According to r2SCAN ΔSCF on r2SCAN+rVV10 geometries, a surface O atom (bonded to 2 H and Zn; donating an H bond to F, donating an H bond to O; 0.5 Å above the adsorbate-free surface's top heavy atom) beside intact adsorbed MoF6 on hydroxylated wz-ZnO(0001) (5.6 μ-OH nm⁻²) (coverage 0.92 × 10¹⁴ cm⁻²) (remark: its lab check passed, but had no case like this; the slab has an unscreened polarization field; partly dissociated, with a bond stretched by over 18%; a bond of the surface opens) has a final-state (screening) part of the O 1s shift (relative to the substrate's own line) of 1.88 eV.